Simulation summary

| Crystal | Space group | System | Method | Remark | Result |
|---|---|---|---|---|---|
| amorphous In-Ga-Zn oxide (In:Ga:Zn = 2:1:1) | - | O atom (neighbours Ga at 2.01 Å (which has 4 O), In at 2.14 Å (6 O), In at 2.23 Å (5 O), In at 2.35 Å (6 O); 2.87 Å from the defect) at an O vacancy (charge +1; the missing O was bonded to 1 In, 1 Ga and 1 Zn; nearest metals Ga at 1.8 Å, In at 2.3 Å, Zn at 2.6 Å, Ga at 3.4 Å and Zn at 3.5 Å) | HSE06 on r2SCAN geometries | a learned potential made the glass; it may ionize in a larger cell; this form is never the stable one in HSE06 | net s spin on the atom (in its PAW sphere) 0.007 electrons; net p spin on the atom (in its PAW sphere) 0.035 electrons |
| amorphous Al2O3 with OH (rearranged, 5.4 HF adsorbed per nm²) | - | removal of one surface atom as AlF3(g), surface unit cell of 1.11 nm² | HSE06//r2SCAN+rVV10 | not checked against measurements; a rebuilt layer, which a real surface needn't reach; an upper bound; one patch of a glass that a learned potential made | removal energy (at the easiest site found, with any ligands taken from the surface) 3.18 eV |
| B-doped rocksalt GaN with 4.17% of the cation sites substituted | - | unstressed, disorder represented by a single Ga46B2N48 quasirandom cell | DFT-LDA | not checked against measurements | lattice constant a 4.198 Å |
| Ir(111) surface reaction Cp + O → cyclo[CCHCHCHCH] + OH (all species adsorbed) | - | - | harmonic transition-state theory on RPBE//rev-vdW-DF2 | - | log10 of the forward rate constant in s⁻¹ (200 °C, per site at unit coverages) -3.5; log10 of the forward rate constant in s⁻¹ (300 °C, per site at unit coverages) -0.5; log10 of the forward rate constant in s⁻¹ (400 °C, per site at unit coverages) 1.5; log10 of the backward rate constant in s⁻¹ (300 °C, per site at unit coverages) 6.6 |
| Cu | Fm-3m | P on Cu's site at the 1/2⟨110⟩ 60° dislocation, Burgers vector 1/2⟨110⟩, line along ⟨110⟩, glide plane (111), one defect per 7.6 Å of line | r2SCAN on PBEsol geometries | this method missed its lab check | binding energy to the dislocation (positive if they attract) 0.28 eV |
| V_O in a-In2O3 | - | N = 180 atoms, sample 2 | HSE | a learned potential made the glass; not checked against measurements; the RPA puts such levels lower in energy | transition level below conduction band (+2/0, between each charge's most stable site) -0.60 eV |
| EtI adsorbed on bare W(110) | - | coverage 0.88 per nm², reacted: split into C2H5 (on W) and I (on W), 1 I-C bond opened | vdW-DF2 | the same calculation in r2SCAN+rVV10 missed its lab check; other products may be lower | reactive adsorption energy from the gas (negative if exothermic) -2.19 eV |
| reduced-density amorphous InGaZnO4 (ρ = 4.75 g cm⁻³) | - | O atom (bonded to 2 In and 1 Zn at 1.90 to 2.09 Å), pristine, quenched model 8 | r²SCAN | such values missed their lab check; a learned potential made the glass | quadrupole coupling C_Q of ¹⁷O 4.58 MHz; field-gradient asymmetry η 0.73 |
| (111) surface of silicon with one H atop every top-layer Si atom | - | etch step (*Si)GeH(OH)2 + HF(g) → *SiH + GeHF(OH)2(g) (HF breaking the last Ge-Si back bond), surface unit cell of 1.15 nm² | ωB97M-V//r2SCAN+rVV10 with a CCSD(T) cluster correction | r2SCAN+rVV10 missed its lab check on barriers | activation barrier (from the adsorbed state) 2.22 eV; transition-state energy (relative to the separated reactants) 1.76 eV; reverse barrier (from the adsorbed products) 2.23 eV |
| a-In–Ga–Zn–O with cation ratio In:Ga:Zn = 5:1:3 | - | Zn atom (bonded to 4 O at 1.90 to 2.47 Å), pristine, quenched model 2 | r²SCAN | such values missed their lab check; a learned potential made the glass | quadrupole coupling C_Q of ⁶⁷Zn 40.6 MHz; field-gradient asymmetry η 0.45 |
| alpha-quartz silicon(IV) oxide | P3221 | pair made of a vacancy on the O sublattice and substitutional Zr on the Si site, charge -1, spin 1/2, about C1 symmetry, nucleus: Zr with 3 O at 1.98 to 2.01 Å, part of the defect and with the most spin | DD-PBE0 on HSE06 geometries | hardly checked against measurements for such a metal; much of the isotropic part may be the PAW potential's error; the isotropic part is numerically unsure by about 3 MHz; the orbital term is left out, and may be large; the isotropic part lacks core polarization | isotropic ⁹¹Zr hyperfine coupling a 70.8 MHz |
| Al_ads on the Al/Au-terminated (10-1) surface of AuAl (P21/m) | - | lowest-energy termination of the ideal cut, indices refer to the β = 92° cell | RPBE | the same calculation in r2SCAN missed its lab check on pure metals' adatoms; may depend on the cell's size; this ideal face wouldn't be stable in equilibrium | migration barrier (along [010]) 0.11 eV |
| encounter complex of RhCl(PF3)2 and SiH2Cl2 en route to the oxidative-addition product RhH(SiHCl2)Cl(PF3)2 in the gas phase | - | S = 0 | PBE0-D3(BJ)//ωB97X-D3(BJ) | not checked against measurements | enthalpy at 298 K relative to the separated reactants -72.8 kJ/mol |
| the gas-phase dissociative ionization e⁻ + InHEt → InH⁺ + C2H5 + 2 e⁻ | - | - | r2SCAN-D4//ωB97X-D3(BJ) | not checked against measurements | thermochemical threshold energy at 0 K 8.76 eV |
| an N vacancy near the interface of Si2N2O on Si(001) | - | 0.4 Å into the Si from interface 2, at a site bonded to 3 Si | HSE | one site in one model; a metastable level; this method missed its lab check | vertical level above valence band of Si (charge 0 to -1) 1.36 eV; relaxation energy after the vertical transition (charge 0 to -1) 0.32 eV; vertical level above valence band of Si (charge -1 to 0) 0.81 eV; relaxation energy after the vertical transition (charge -1 to 0) 0.23 eV; mass-weighted displacement ΔQ between the charge states (0/-1) 1.9 amu^½ Å |
| dititanium nitride | P42/mnm | Sn diffusion by exchange with a vacancy, Ti-site substitutional–vacancy pair, vacancy also on the Ti site | PBEsol on r2SCAN geometries | not checked against measurements; activation energies built on it missed their lab check | migration barrier (along [001]) 2.65 eV; upper bound on the migration barrier (in all three dimensions) 3.09 eV; top of the highest hop in which the guest moves (above the lowest guest-vacancy pair) 2.43 eV |
| B2 PdIn | - | - | GGA-PBEsol | not checked against measurements | product ρλ of resistivity and mean free path (constant mean free path) 8.85 ×10⁻¹⁶ Ω m² |
| three-pulse thermal ALD process for RhAl with Rh(CH2CHCH2)3 first, Al(CH3)2Cl second and H2 third on Al- and Rh-co-terminated RhAl(110) | - | doses: 10 Pa for 2 s then 100 Pa for 10 s then 100 Pa for 10 s, with 5 s purges | a mean-field microkinetic model on rev-vdW-DF2 (worse than guessing on published processes) | this model missed its lab check; the model has no sink for the precursor's carbon, so any that stays limits growth; the precursor may go on decomposing, so the real window may end far lower; the film may be impure; by-products leave only because the model's crowding weakens their binding | lowest temperature of the ALD window (scanned from 50 to 400 °C) 225 °C |
| CH2CHO* dissociation to CH2CH* + O* at the (110) surface of molybdenum | - | - | RPBE//rev-vdW-DF2 | not checked against measurements | reaction energy (each species adsorbed separately) -1.57 eV |
| cubic gallium monoarsenide | - | substitutional F on the As site, off-centre F configuration, q = +2, n_def = 1 × 10^20 cm^-3, phonon–electron scattering omitted | r2SCAN + T-matrix and Boltzmann transport | this method missed its lab check on dopants that give free carriers; the defect's scattering is probably a little low | mean phonon-defect scattering rate (0.5 THz) 0.19 ns⁻¹; mean phonon-defect scattering rate (1 THz) 4.1 ns⁻¹; mean phonon-defect scattering rate (1.5 THz) 36 ns⁻¹; mean phonon-defect scattering rate (2 THz) 89 ns⁻¹; mean phonon-defect scattering rate (3 THz) 85 ns⁻¹; mean phonon-defect scattering rate (4 THz) 98 ns⁻¹ |
| gas-phase dissociative ionization e⁻ + SiI(NMe2) → Si(NMe2) + I⁺ + 2 e⁻ | - | - | CCSD(T)//ωB97X-D3(BJ) | not checked against measurements | thermochemical threshold energy at 0 K 13.20 eV |
| reactant complex of the gas-phase abstraction Ni(tmeda)Cl2 + CH3 → Ni(tmeda)Cl + CH3Cl | - | doublet; tmeda: tetramethylethylenediamine | ωB97M-V//ωB97X-D3(BJ) | not checked against measurements; spin-contaminated | enthalpy at 298 K relative to the separated reactants -54.2 kJ/mol |
| HfO2 with the monoclinic P21/c crystal structure | - | εxx = εyy = +3% referred to the polar phase's (011) plane, this phase's own lowest-energy orientation | r2SCAN+rVV10 | not checked against measurements | energy relative to the polar Pca21 film -17.4 meV per formula unit |
| β-Si3N4 | P63/m | interstitial Fe, charge +2, spin 2, about Ci symmetry, nucleus: Si with 4 N at 1.72 to 1.78 Å, 3.47 Å from the atom with the most spin, mean of 2 alike, the 2nd highest in isotropic coupling's size of 3 such | HSE | the isotropic part lacks core polarization | isotropic ²⁹Si hyperfine coupling a -0.36 MHz; axial ²⁹Si hyperfine coupling b (A∥ = a + 2b) -0.36 MHz |